DFT results

When the reaction [C4H9O3P]H* + RuCp2 → [C4H9O3P]Ru(C5H5)* + CpH (RuCp2 = bis(cyclopentadienyl)ruthenium) at a full inhibitor layer of butylphosphonic acid (bound by BuPO3H2 + OH* → PC4H10O3* + H2O; 3.4 per nm²), less one molecule per cell, on amorphous SiO$_2$ surface with an OH density of 4.1 nm⁻² (simulation cell cross-section 1.45 nm²) is calculated with HSE06-D3(BJ)//r²SCAN+rVV10 (remark: not checked against measurements; one patch of a glass that a learned potential made; the slab has a lower form), the E$_{TS}$ relative to the separated reactants is 1.43 eV, the energy barrier with respect to the adsorbed state is 2.41 eV, the reaction energy to the adsorbed products, relative to the separated reactants is 0.31 eV and the reaction energy including product desorption, relative to the separated reactants is 1.77 eV.